First-principles data

- Ru(10-10) with one Ru atom 3.0 Å below the surface replaced by Co: rev-vdW-DF2 (remark: its moment differs between functionals, so its structure may too; a lower magnetic state may have been missed) change in slab magnetic moment Δμ 0.0 μB